Calculated properties

When CeRu2As2 in I4/mmm, No. 139 (biaxial ε∥ = +2%, (001) plane) is calculated with PBEsol, the lattice strain perpendicular to the (001) planes is -1.753 %.